{"formula": "FeMnTe2", "sg": "No. 115", "case": "atomically thin sheet, 2 layers thick", "xc": "LDA", "work function [eV]": 4.45}
{"formula": "MoSeTe", "sg": "P-6m2", "case": "P substituting for Te, 1 in 8", "xc": "PBE+D3(BJ)", "substitution energy [eV]": 0.37}
{"formula": "osmium", "sg": "No. 63", "xc": "PBE", "lattice constant a [Å]": 2.755, "lattice constant b [Å]": 4.772, "lattice constant c [Å]": 4.343, "density [g/cm³]": 22.13, "mean distance to the nearest neighbour [Å]": 2.691, "mean distance from Os to its 12 nearest neighbours [Å]": 2.723, "experiment": "Os (P63/mmc): density 22.5 g/cm³ (at STP)"}
{"formula": "Lu2N4O3Si3(100) surface", "sg": "No. 113", "case": "3.8 Å thick layer", "xc": "r2SCAN", "electron affinity [eV]": 2.43}
{"formula": "alpha-cristobalite silicon(IV) oxide(001) surface", "sg": "No. 92", "case": "12.4 Å thick layer", "xc": "PBEsol", "electron affinity [eV]": 4.41, "experiment": "SiO2 (amorphous): electron affinity 0.9 eV (298 K)"}
{"formula": "ordered GaTe0.5Se0.5", "sg": "No. 186", "case": "neutral Ga(Te), calculated in a cell of 32 atoms", "xc": "PBE+D3", "remark": "doubtful: the moment doesn't fit the electron count, so bands are partly filled on this k-mesh", "computed gap between filled and empty levels [eV]": 0.000}
{"formula": "CdMgO3Zn", "sg": "No. 8", "case": "neutral H(i), 36-atom supercell, referenced to the pure elements", "xc": "PBEsol", "formation energy [eV]": 0.48}
{"formula": "Li2NbO6Ta(11-20) surface", "sg": "No. 148", "case": "10.4 Å thick layer", "xc": "PBE", "remark": "doubtful: the cells may differ in a second way, such as a distortion that only some of them made, so their differences needn't come from the stated change", "computed smallest direct gap [eV]": 3.225}